PBE+D3(BJ) predicts that TaMoSe₄ [Cm] (ε_biax = -2% in the (100) plane) has a density of states within about 0.2 eV of the Fermi level of 0.568 states/eV per atom, an energy relative to the unstrained cell of 11.55 meV/atom and a mean in-plane stress, positive in tension of -4.540 GPa.

DFT (LDA) predicts that beta-tin-type InSb [I4̄m2] (ε_biax = +0.5% in the (001) plane) has a density of states within about 0.2 eV of the Fermi level of 0.423 states/eV per atom and a mean Fermi velocity of 11.67 10⁵ m/s.